DFT results

- ZrNb3(PO4)6 in R3, rhombohedral: r2SCAN meta-GGA average Bader charge of Zr 2.84 e, average Bader charge of Nb 2.92 e, average Bader charge of P 3.92 e, average Bader charge of O -1.46 e
- Sc4NiPd2 in R-3m: r2SCAN meta-GGA average Bader charge of Sc 1.50 e, average Bader charge of Ni -1.39 e, average Bader charge of Pd -2.31 e
- AgZnAl14 in Amm2: r2SCAN meta-GGA average Bader charge of Ag -1.06 e, average Bader charge of Zn -0.46 e, average Bader charge of Al 0.11 e
- Ca8PtZn2 in C2/m, monoclinic: r2SCAN meta-GGA average Bader charge of Ca 1.14 e, average Bader charge of Pt -3.51 e, average Bader charge of Zn -2.80 e
- ScHf5N6 in C2/m: r2SCAN meta-GGA average Bader charge of Sc 1.74 e, average Bader charge of Hf 2.06 e, average Bader charge of N -2.01 e
- Sc5Sb3N in P63/mcm, hexagonal: r2SCAN meta-GGA average Bader charge of Sc 1.47 e, average Bader charge of Sb -1.82 e, average Bader charge of N -1.90 e
- TiTa3Mo4 in P4/mmm, tetragonal: r2SCAN meta-GGA average Bader charge of Ti 1.19 e, average Bader charge of Ta 0.48 e, average Bader charge of Mo -0.66 e
- BaMg2As2 in Fddd, orthorhombic: r²SCAN+rVV10 average Bader charge of Ba 1.37 e, average Bader charge of Mg 1.58 e, average Bader charge of As -2.27 e
- Na3MgPu2S6 in C2/m, monoclinic: r2SCAN meta-GGA average Bader charge of Na 0.86 e, average Bader charge of Mg 1.71 e, average Bader charge of Pu 1.92 e, average Bader charge of S -1.36 e
- ThPuO4 in R-3m: r²SCAN+U average Bader charge of Th 2.77 e, average Bader charge of Pu 2.52 e, average Bader charge of O -1.32 e
- BiS2 in C2/m: r²SCAN+rVV10 average Bader charge of Bi 1.39 e, average Bader charge of S -0.69 e
- RbNa2SbS4 in I-42m, tetragonal: r²SCAN+rVV10 average Bader charge of Rb 0.82 e, average Bader charge of Na 0.86 e, average Bader charge of Sb 1.69 e, average Bader charge of S -1.06 e
- NiIrO4 in I41md, tetragonal: r²SCAN+U average Bader charge of Ni 1.47 e, average Bader charge of Ir 2.16 e, average Bader charge of O -0.91 e
- Hf6WSb2 in P-62m, hexagonal: r2SCAN meta-GGA average Bader charge of Hf 1.02 e, average Bader charge of W -2.46 e, average Bader charge of Sb -1.83 e
- CoV2O6 in C2/c: r²SCAN+U average Bader charge of Co 1.52 e, average Bader charge of V 2.31 e, average Bader charge of O -1.02 e
- TlRa2Cu2CmO7 in Pmm2, orthorhombic: r²SCAN+U average Bader charge of Tl 1.37 e, average Bader charge of Ra 1.60 e, average Bader charge of Cu 1.07 e, mean net Bader charge per curium atom 2.11 e, average Bader charge of O -1.26 e
- PrOF in R-3m: r2SCAN meta-GGA average Bader charge of Pr 2.28 e, average Bader charge of O -1.42 e, average Bader charge of F -0.86 e
- MgCo4Zn8 in I4/mmm: r2SCAN meta-GGA average Bader charge of Mg 1.62 e, average Bader charge of Co -0.31 e, average Bader charge of Zn -0.05 e
- Cs4AgSb2Cl12 in R-3m, rhombohedral: r²SCAN+rVV10 average Bader charge of Cs 0.88 e, average Bader charge of Ag 0.72 e, average Bader charge of Sb 1.75 e, average Bader charge of Cl -0.65 e
- Cs6AuH3F2 in C2/m, monoclinic: r²SCAN+rVV10 average Bader charge of Cs 0.80 e, average Bader charge of Au -0.77 e, average Bader charge of H -0.75 e, average Bader charge of F -0.89 e
- BiMnO4 in P2/c, monoclinic: r²SCAN+U average Bader charge of Bi 2.33 e, average Bader charge of Mn 2.02 e, average Bader charge of O -1.09 e
- D011 NiAl3: r2SCAN meta-GGA average Bader charge of Ni -4.30 e, average Bader charge of Al 1.43 e
- RhAsS4 in C2/m, monoclinic: r²SCAN+rVV10 average Bader charge of Rh 0.64 e, average Bader charge of As 1.10 e, average Bader charge of S -0.44 e
- Ca2Au6GeSi in Pmmn, orthorhombic: r2SCAN meta-GGA average Bader charge of Ca 1.51 e, average Bader charge of Au -0.69 e, average Bader charge of Ge 0.20 e, average Bader charge of Si 0.94 e